When Ga7 Sr1 (No. 123) is calculated with r2SCAN meta-GGA, the energy relative to competing phases is 11 meV atom⁻¹ and the density of states at the Fermi energy is 0.24 per eV per atom.
We ran r²SCAN+rVV10 on Co1 La3 (No. 187) and found that its formation energy is 0.2 eV atom⁻¹.
We ran r²SCAN+rVV10 on H6 Si1 Sr1 (No. 166) and found that its volumetric mass density is 2.63 g cm⁻³, its energy relative to competing phases is 7 meV atom⁻¹ and its atomisation energy per atom is 2.89 eV atom⁻¹.
We ran DFT (PBEsol) on Ge1 La3 Tl4 (No. 140) and found that its mean linear thermal expansion coefficient at 300 K (full QHA, PBEsol) is 17.0 ppm/°C, its degree of compensation of positive thermal expansion by NTE modes at T = 300 K, calculated with PBEsol is 0.0 % and its mismatch between the PBEsol mean linear thermal expansion coefficient at 300 K and 21 × 10⁻⁶ K⁻¹ is 5.6 ppm/°C.